KLiZnTe2 (I-4m2) by LDA -> electron effective mass m* 0.15 mₑ
Mg2Bi2S4IBr (Cm) by r2SCAN+D3(BJ)-ATM -> electron effective mass m* 0.42 mₑ
CsAlTe2 (C2/c) by HSE06 -> electron effective mass m* 0.67 mₑ
KFe2IO6 (R3) by PBEsol+SOC (remark: doubtful) -> electron effective mass m* 6.00 mₑ
Pb2Sb2STe4 (R3m) by r2SCAN -> electron effective mass m* 0.44 mₑ
TiSiC2 (R3m) by r2SCAN+D3(BJ) -> electron effective mass m* 0.82 mₑ
CaMgAsI (R-3m) by r2SCAN+D3(BJ) -> electron effective mass m* 0.44 mₑ
SnZrCl6 (R-3) by WC -> electron effective mass m* 0.63 mₑ
Na2In4I3Cl3 (C2) by mTASK (remark: doubtful) -> electron effective mass m* 0.50 mₑ
Na2MgGeTe4 (I-42m) by HISS -> electron effective mass m* 0.30 mₑ
Ag4Zn2SnGeS8 (P1) by r2SCAN -> electron effective mass m* 0.18 mₑ
MgZn2As2 (P-3m1) by r2SCAN -> electron effective mass m* 0.18 mₑ
Mg2BrI3 (Pm) by HLE17 -> electron effective mass m* 0.75 mₑ
PtSn3S8 (R-3m) by PBEsol -> electron effective mass m* 0.48 mₑ
BaSrCdBr6 (Imm2) by r2SCAN+SOC -> electron effective mass m* 0.56 mₑ
ZrPbPtS6 (P3m1) by r2SCAN+rVV10+SOC -> electron effective mass m* 0.58 mₑ
In2GaAl2P5 (I-4m2) by r2SCAN (remark: doubtful) -> electron effective mass m* 0.33 mₑ
K2NaOBr (P4/mmm) by r2SCAN -> electron effective mass m* 0.38 mₑ
Ga2BiAsO8 (Cmmm) by r2SCAN+D4 -> electron effective mass m* 0.17 mₑ
ScInN2 (Pmma) by PBEsol -> electron effective mass m* 0.24 mₑ
RbGaAsH (P3m1) by HSE06 -> electron effective mass m* 0.11 mₑ
Ca3MgPAsI2 (Pm) by HSE06 -> electron effective mass m* 0.43 mₑ
CaPbF6 (R-3) by PBEsol+D3(BJ) -> electron effective mass m* 0.62 mₑ
Fr2Li2Hg2Te3Se (C2) by vdW-DF-cx -> electron effective mass m* 0.10 mₑ
AuSiAs (R3m) by OFR2 -> electron effective mass m* 0.17 mₑ
NaB2NbO6 (R-3) by N12 (remark: doubtful) -> electron effective mass m* 1.38 mₑ
Cu2CdSiS2Te2 (Fmm2) by HISS+SOC -> electron effective mass m* 0.23 mₑ
MgGa2Se2Te2 (C2) by vdW-DF-cx -> electron effective mass m* 0.17 mₑ
LiAg2SbS4 (I-4) by PBEsol -> electron effective mass m* 0.17 mₑ
LuTeCl (P4/nmm) by rMS-RPBEl -> electron effective mass m* 0.36 mₑ
GePbS4 (I-4) by TASK -> electron effective mass m* 1.05 mₑ
GaAlBP3 (Imm2) by PBEsol -> electron effective mass m* 0.34 mₑ